Calculated properties

With PET-OMAD-S (machine-learned potential), we obtain for a neutral Te vacancy (next to 4 Hg) in HgCdSTe [P-4m2] (32-atom cell, from the pure elements) a ΔE$_f$ of 1.27 eV.
With hybrid DFT (HSE06), we obtain for Sb substituting for Mo in MoWSe4 [P-3m1] (25% Sb) a calculated electronic gap between occupied and empty levels of 0.000 eV.
With DFT (LDA), we obtain for ScInAl$_2$O$_6$ [R3, no. 146] an electron band mass of 0.40 m_e.
With DFT (LDA), we obtain for HfTi$_2$Fe [P4/mmm, no. 123] a lowest optical-branch frequency at the BZ center (negative for an imaginary mode) of 131.3 cm^-1.
With DFT (r2SCAN), we obtain for a neutral Ga interstitial in InGa$_2$As$_3$ [P1, no. 1] (supercell of 24 atoms) a displacement d$_{max}$ of the most displaced host atom of 0.130 Å.
With DFT (PBEsol), we obtain for In substituting for Al (site 1 of 4) in GaAl4P5 [Cm] (1 in 12) (remark: doubtful: it includes the strain energy of another functional's geometry) an energy of substitution of 0.84 eV.
Calculations on SnGe$_2$S$_4$O$_2$ [P1, no. 1] with MS2 (remark: doubtful: it includes the strain energy of another functional's geometry) yield an energy relative to the composition-weighted average of SnGe$_2$O$_6$ and SnGe$_2$S$_6$ in their C2 forms of 32.64 meV/atom.
Calculations on a neutral Hf-on-Ni antisite in HfNi2Si2 [I4/mmm] (25-atom cell) with DFT (PBEsol) yield a mean radial shift ⟨Δr⟩ of the defect's first neighbours (negative if inward) of 0.230 Å and a displacement d$_{max}$ of the most displaced host atom of 0.237 Å.